At the RPBE level, a thin film exposing the (100) face of Mo3 Ti2 (slab thickness ca. 13 Å, Miller indices {211} in the underlying cubic lattice, Ta substitution at the outermost Ti positions) shows a calculated band gap E_g of 0.00 eV.